Calculated properties

(101)-oriented alpha-cristobalite SiO2 with 4.9 Q3 Si-OH surface sites per nm², band of the bend of CH bonded to two C (mixed with the rock of CH3 bonded to O; the 2nd highest in wavenumber of 8 such; 2 modes per cell) at the reacting site after the step O-H* + SiPh(OMe)3 → O-SiPh(OMe)2* + MeOH, 1.6 nm² cell / rev-vdW-DF2 (remark: such values missed their lab check in r2SCAN+rVV10; the product may have lower forms) / intensity-weighted average harmonic wavenumber: 1171 cm^-1
diamond-cubic germanium, defect pair of a substitutional In dopant and the Li interstitial, at the measured lattice, charge 0, C3v symmetry, local vibrational mode: the 2nd highest of 2, 2-fold degenerate / r2SCAN meta-GGA / ω_harm: 352 cm^-1 / harmonic mode frequency ω (64-site supercell, Brillouin zone sampled at one point): 350 cm^-1 / ω_harm (⁶Li substituted for ⁷Li at the defect Li): 374 cm^-1
bare Mo(110), band of the N-C stretch of CH3 bonded to N (mixed with the N-C stretch of CH2 bonded to two Mo and N; one mode per cell) at the reacting site after the step NMe2* → MeN=CH2* + H* (earlier: NMe2 is adsorbed alone), 1.1 nm² cell / r²SCAN+rVV10 (remark: such values missed their lab check in r2SCAN+rVV10; the product may have lower forms) / harmonic vibrational wavenumber ν̃: 1144 cm^-1 / harmonic wavenumber with deuterium substituted for hydrogen: 1150 cm^-1
hydroxylated (001) surface of monoclinic HfO2 with 7.6 bridging OH groups per nm², band of the Mo-O stretch of O bonded to Hf and Mo (one mode per cell) at the reacting site before the step O-H* + O-MoO2Cl* → (O)2MoO2* + HCl (earlier: MoO2Cl2 binds at O-H and loses Cl as HCl), 1.1 nm² cell / DFT (PBEsol) (remark: such values missed their lab check in r2SCAN+rVV10) / harmonic vibrational wavenumber ν̃: 863 cm^-1
β-Si3N4(0001) with NH2 and NH coverages of 6.0 and 6.0 nm⁻², band of the N-H stretch of hydrogen-bonded NH2 bonded to Hf and Si (the higher in wavenumber of 2 such; one mode per cell) at the reacting site after the step N-HfCl3* + NH3 → N-HfCl2(NH2)* + HCl (earlier: HfCl4 binds at N-H and loses Cl as HCl), 1.5 nm² cell / r²SCAN+rVV10 (remark: such values missed their lab check in r2SCAN+rVV10; the product may have lower forms) / harmonic vibrational wavenumber ν̃: 3365 cm^-1 / harmonic wavenumber with deuterium substituted for hydrogen: 2443 cm^-1
diamond cubic silicon in Fd-3m, defect pair of a substitutional B dopant and the Cr interstitial, charge 0, C3v symmetry, local vibrational mode: the only one found about its light atoms / r2SCAN meta-GGA (remark: further local modes may be missing) / ω_harm: 680 cm^-1 / harmonic mode frequency ω (64-site supercell, Brillouin zone sampled at one point): 682 cm^-1 / ω_harm (defect B: ¹¹B → ¹⁰B): 709 cm^-1 / harmonic frequency with one ²⁸Si atom 2.07 Å from the defect's B replaced by ³⁰Si: 678 cm^-1
amorphous InGaZnO4 with 6.9 OH per nm², band of the antisymmetric Si-Cl stretch of Cl bonded to Si (3 modes per cell) at the reacting site before the step O-Si(SiCl3)Cl2* + H2O → O-Si(SiCl3)Cl(OH)* + HCl (earlier: Si2Cl6 binds at O-H and loses Cl as HCl; SiCl3 = trichlorosilyl), 1.2 nm² cell / rev-vdW-DF2 (remark: such values missed their lab check in r2SCAN+rVV10; one small patch, and a learned potential made the glass) / intensity-weighted average harmonic wavenumber: 549 cm^-1
cubic diamond (carbon), interstitial C, charge -1, D2 but nearly D2d symmetry, local vibrational mode: the highest of 2, mainly a stretch of C-C / PBEsol at r²SCAN's lattice / ω_harm: 1889 cm^-1
(2×2)-O/Ru(0001), 0.25 ML in hcp hollow sites, band of the torsion of CH3 bonded to N (mixed with the symmetric Ru-N stretch of N bonded to two C and two Ru; motion of the slab's own bonds; one mode per cell) at the reacting site after the step SiMe3(NMe2) → SiMe3* + NMe2*, 1.0 nm² cell / rev-vdW-DF2 (remark: such values missed their lab check in r2SCAN+rVV10; the product may have lower forms) / harmonic vibrational wavenumber ν̃: 342 cm^-1